formula & space group & theory & result \\
\hline
TaNbMnRu & #99 & DFT (r2SCAN) & formation energy -0.20 eV/atom \\
Ag2AuIn & #216 & DFT (r2SCAN) & volume 18.4 Å³/atom \\
BaReO4F & #12 & DFT (r2SCAN) & hole mass (at 11° from a) 7.5 m_e; hole mass (along b) 25 m_e; hole mass (at 11° from the normal to the ab plane) 32 m_e \\
SrAuGa6 & #123 & DFT (r2SCAN) & elastic constant (C11) 83.7 GPa; elastic constant (C12) 56.0 GPa; elastic constant (C13) 53.4 GPa; elastic constant (C33) 117 GPa; elastic constant (C44) 29.0 GPa; elastic constant (C66) 20.0 GPa \\
RbNpS2 & #194 & r2SCAN+rVV10 shifted to the HSE06 gap & onset of direct absorption at 10 per μm 1.70 eV; efficiency of an ideal solar cell 0.5 μm thick by direct absorption 32.4 % \\
SrCo2AsN & Cmcm & DFT (r2SCAN) & states at the Fermi level per eV per atom of its element (Sr 4d) 0.17; states at the Fermi level per eV per atom of its element (Co 3d) 0.83; states at the Fermi level per eV per atom of its element (As 4s) 0.020; states at the Fermi level per eV per atom of its element (As 4p) 0.20; states at the Fermi level per eV per atom of its element (N 2p) 0.33 \\
NaHg2F5 & #63 & DFT (r2SCAN) & electron effective mass 0.52 m_e \\
Ca8RhBi2 & #12 & DFT (r2SCAN) & plasma frequency 1.69 eV; rms Fermi velocity 3.04 ×10⁵ m/s; resistivity times mean free path 56.8 ×10⁻¹⁶ Ω m²; lowest plasma frequency 1.27 eV; highest plasma frequency 2.15 eV; resistivity times mean free path along best axis 37.2 ×10⁻¹⁶ Ω m² \\
Rh2PtGe & #63 & DFT (r2SCAN) & resistivity times mean free path along worst axis 22.5 ×10⁻¹⁶ Ω m²; spin polarisation of current 11 % \\
Mg2Pd3Zn4 & #12 & DFT (r2SCAN) & elastic constant (C46) 4.6 GPa \\
Zr3Rh5Si2 & #127 & DFT (r2SCAN) & field gradient Vzz (Si) -1.76 ×10²¹ V/m²; field gradient's asymmetry (Si) 0.20 \\
PbUSn2S6 & #146 & r2SCAN+rVV10 & field gradient Vzz (Pb) 7.75 ×10²¹ V/m²; field gradient's asymmetry (Pb) 0.00 \\
La4Y3 & #139 & DFT (r2SCAN) & width of hyperbolic range 0.00 eV; mean interband ε2 from 800 to 2500 nm 36 \\
CrPd2Ag & #123 & DFT (r2SCAN) & mean interband ε2 from 800 to 2500 nm 33 \\
NaLaP2O7 & #62 & r2SCAN shifted to the HSE06 gap & refractive index at 589 nm (along a) 1.63; refractive index at 589 nm (along b) 1.65; refractive index at 589 nm (along c) 1.64 \\
Au4InGa2 & #166 & DFT (r2SCAN) & volume 20.4 Å³/atom \\